DFT results

Task: estimate the PW91 result for Ga3Te [Fm-3m].
Answer: formation energy 0.10 eV per atom

Q: What does GGA-PBEsol give for Cu3AgNi2 [Pm, #6]?
A: The lattice constant a is 4.409 Å, the lattice constant b is 2.589 Å, the lattice constant c is 6.257 Å, the density is 9.670 g/cm³, the mean distance to the nearest neighbour is 2.486 Å and the β of the conventional cell is 91.05 °.

Q: What does PET-OMat-S (machine-learned potential) give for double perovskite MoCaBa2O6 ((001) in-plane biaxial strain of +3%, no out-of-plane cell relaxation)?
A: The energy relative to the unstrained cell is 20.30 meV/atom and the mean in-plane stress, positive in tension is 6.548 GPa.

Task: estimate the GGA-PBE result for InGaN2 [P3m1] (+0.5% biaxial strain in the (10-10) plane).
Answer: lowest optical phonon at the zone centre (negative if imaginary) 105.1 cm⁻¹

Q: What does GGA-PBEsol give for InScN2 [P4/mmm, #123] (-1% [110] uniaxial strain)?
A: The lattice constant a is 3.207 Å, the lattice constant c is 4.617 Å, the density is 6.568 g/cm³, the mean distance to the nearest neighbour is 2.253 Å, the shortest distance from In to its first shell of neighbours is 2.253 Å and the longest distance from In to its first shell of neighbours is 2.309 Å.

Q: What does SevenNet-0 (machine-learned potential) give for Nb2SnBaO6 [P4/mmm, #123] ((001) in-plane biaxial strain of -3%, no out-of-plane cell relaxation)?
A: The energy relative to the unstrained cell is 34.05 meV/atom and the mean in-plane stress, positive in tension is -14.02 GPa.

Q: What does GGA-PBE give for WSO6 [P4mm, #99] (remark: doubtful)?
A: The electron effective mass is 0.57 electron masses.

Task: estimate the optB86b-vdW result for In3AlGa2P6 [P31m] (+2% biaxial strain in the (0001) plane).
Answer: hole mass (harmonic mean over directions) 0.220 m_e